HSE06-D3(BJ)//r²SCAN+rVV10 run on amorphous HfO2 with 6.7 OH per nm², Ge2H6 adsorbed, 1.19 nm² cell (remark: not checked against measurements; one patch of a glass that a learned potential made) finished: adsorption energy for molecular (undissociated) adsorption, negative if favourable = -0.82 eV